Calculated properties

tetragonal Sr2MgPt4In3 in P-4m2, tetragonal
functional: r2SCAN
nearest-neighbour bond length d(Pt–In): 2.65 Å
nearest-neighbour bond length d(Mg–Pt): 2.70 Å
nearest-neighbour bond length d(Sr–Pt): 3.45 Å

rhombohedral CaB2S4 in R-3, rhombohedral
functional: r2SCAN
nearest-neighbour bond length d(B–S): 1.79 Å
nearest-neighbour bond length d(Ca–S): 2.90 Å

tetragonal VRhPdAu in P4mm, tetragonal
functional: r2SCAN
nearest-neighbour bond length d(V–Rh): 2.53 Å
nearest-neighbour bond length d(V–Pd): 2.70 Å
smallest gold–gold separation d_min: 2.79 Å

La2Pt5Ga4 in Fmmm
functional: r2SCAN
nearest-neighbour bond length d(Pt–Ga): 2.51 Å
nearest-neighbour bond length d(La–Ga): 3.23 Å